First-principles data

| compound | symmetry | functional | result |
|---|---|---|---|
| chalcopyrite As2SiZn | - | PET-OMat-S (machine-learned potential) | volume 22.2 Å³ per atom |
| Sn2AsTe | R-3m | DFT (PBEsol) | formation energy -0.17 eV per atom |